Simulation summary

When cubic praseodymium vanadium oxide (PrVO$_{3}$) (Pm$\bar{3}$m) is calculated with PBEsol+DMFT, the maximum dynamically screened moment of a d shell in the paramagnetic state is 1.442 Bohr magnetons, the maximum short-time (τ = 0) d-shell moment is 1.993 Bohr magnetons and the quasiparticle mass enhancement factor m*/m$_{b}$ is 3.641.